Crystal & Case & Theory & Remark & r_min(As–C), charge state q = +5 [Å] & r_min(As–Si), charge state q = +2 [Å] & r_min(As–Si), charge state q = +1 [Å] & r_min(As–Si), charge state q = 0 [Å] & r_min(As–Si), charge state q = -1 [Å] \\
\hline
4H-silicon carbide & As_i defect & r2SCAN & the guest may have taken a host atom's site; this charge state isn't settled & 1.91 & 2.20 & 2.19 & 2.20 & 2.17 \\